First-principles data

Sr$_{4}$Cu$_{2}$O$_{7}$ (P2$_{1}$/c, monoclinic)
functional: r²SCAN
magnetic moment: 0.00 μ_B/atom

silicon monotelluride (Pnma, orthorhombic)
functional: HSE06 with spin-orbit coupling
theoretical bandgap energy: 0.30 eV
measured: SiTe (amorphous): optical gap = 1.24 eV (mobility edge to mobility edge transition, pump-probe reflectivity)

CuMg2AlSe4 (I-4), temperature: 300
functional: Boltzmann equation in r2SCAN+rVV10
average κ$_{lat}$ (r2SCAN+vdW, 300 K): 6.4 W m-1 K-1
300 K lattice thermal conductivity (LTC) in the lowest-κ direction from r2SCAN Boltzmann transport calculations: 6.09 W m-1 K-1
κ$_{L}$,max/κ$_{L}$,min at 300 K (r2SCAN, BTE): 1.08
r2SCAN BTE mode-averaged phonon linewidth normalized by frequency at 300 K: 1.39 %
wave-like tunneling fraction of the lattice thermal conductivity at 300 K from the Boltzmann transport equation with r2SCAN: 1.65 %

Mg$_{2}$VN$_{3}$ (Cmc2$_{1}$, orthorhombic)
functional: a model fitted to full electron-phonon transport (PBEsol, on bands fitted to HSE06's)
maximum p-type power factor (direction-averaged, from a model fitted to full matrix elements): 16 μW/(cm K²)